Within RS-DDH, C₁₃H₁₂N₂O₂ in P1̄ ((001) in-plane biaxial strain of +2.4%) is found to have a calculated band gap of 5.42 eV.

Within PET-OMAD-S+D3(BJ) (machine-learned potential), CsNa₄Cl₅ in Immm is found to have a heat of formation of -1.91 eV/atom.

Li7Cu in Pmmm was studied in HSE06 hybrid DFT (remark: doubtful: it includes the strain energy of another functional's geometry), where its relative energy vs. the Cmmm polymorph equals 0.04 meV per atom.

When N (Pa-3) is measured, a = 5.644 Å (α) and the density is 1.026 g/cm³ (solid, solid at low temperature). Within r²SCAN+D3(BJ), nitrogen (N) in Pa3̄ is found to have a cell length a of 5.406 angstrom and a theoretical density of 1.178 g/cm^3.

Mg₂CdGeS₄ in Cm (+3% equibiaxial strain in (001), other strain components zero) was studied in rev-vdW-DF2 (remark: doubtful: the gap is so narrow that the bands may be crossed or inverted), where its calculated band gap equals 0.13 eV.

Within HSE06 hybrid DFT, Ag₂Cd₂InGa in Pm (remark: doubtful: it relaxed to a cell whose proportions differ from the given one's by over 8%) is found to have a mean atomic volume of 20.4 A^3/atom.

Within DFT (PBEsol), Sr2SnO4 in P21/c is found to have a mean atomic volume of 16.3 A^3/atom.

Within r²SCAN+D3(BJ), In₇GaSe₄S₄ in P3m1 ((0001) in-plane biaxial strain of -1.5%) is found to have a calculated smallest direct gap of 1.234 eV.

Within DFT (PBEsol), LiYbTe₂ in Fd3̄m is found to have a mean atomic volume of 26.7 A^3/atom.

Within B1WC, Cs₃BiO₄ in Imm2 is found to have a calculated band gap of 3.57 eV.

Ca2CrO3Br in P4/nmm was studied in rVV10 (remark: not the ground state; without LO-TO splitting), where its top zone-centre optical mode equals 690 cm⁻¹.

Within r2SCAN meta-GGA, Hf₃Fe in Cmcm (+3% equibiaxial strain in (001), other strain components zero) is found to have an electronic density of states near the Fermi level (within about 0.2 eV) of 1.098 states/eV per atom, a total energy per atom referenced to zero strain of 27.71 meV per atom and an average in-plane stress (tensile positive) of 7.479 GPa.